CrNiP2 (space group No. 194) by r2SCAN → E_form -0.43 eV atom⁻¹
La2Zn7Al (space group No. 115) by r2SCAN → E_form -0.40 eV atom⁻¹